First-principles data

Compound  Symmetry  System  Method  Remark  Enthalpy of formation [eV/atom]  observed
BiSb3SeTe5  Cm  -  LDA  -  -0.09  -
MgHgS2 (magnesium mercury sulfide)  P-4m2  -  PET-OMat-S (machine-learned potential)  -  -0.77  -
Ti-Nb-Al compound TiNbAl2  Amm2  -  optB88-vdW  doubtful: it includes the strain energy of another functional's geometry  -0.36  -
ScPS4  I-4  -  PET-OMAD-S+D3(BJ) (machine-learned potential)  -  -0.93  -
C15 MgZn2  Fd-3m  started as R32  r²SCAN  -  -0.15  MgZn2 (MgZn2 type (C14), P63/mmc): formation enthalpy -32.7 kJ/mol, or -0.113 eV/atom (298 K)
Ti4In2CO  P-3m1  -  GGA-PBEsol  -  -1.10  -
Nb3CoNi4Si4 (niobium cobalt nickel silicide)  Pm  -  GGA-PBEsol  -  -0.68  -
NbCoSi2 (niobium cobalt silicide)  P4/mmm  -  GGA-PBE  -  -0.28  -
Mg6O4SeS  P-3m1  -  SevenNet-0 (machine-learned potential)  -  -2.01  -
Zr2HfCN2  P3m1  -  revPBE  doubtful: it includes the strain energy of another functional's geometry  -1.41  -
Sc4C3N  Pm-3m  -  MACE-MPA-0 (machine-learned potential)  -  -0.59  -
TaAs (tantalum arsenide)  I41md  -  PET-OMat-S (machine-learned potential)  -  -0.53  -
Ru4GeSi  P-6m2  -  MACE-MPA-0 (machine-learned potential)  -  -0.09  -
MgZnSe2  R3m  -  r2SCAN+D3(BJ)  doubtful: it includes the strain energy of another functional's geometry  -1.13  -
CdZn4S5 (cadmium zinc sulfide)  R3m  -  PET-MAD-S 1.6 (machine-learned potential)  -  -0.96  -
LaYSc2O6 (lanthanum yttrium scandium oxide)  P3m1  -  GGA-PBEsol  doubtful: it includes the strain energy of another functional's geometry  -3.49  -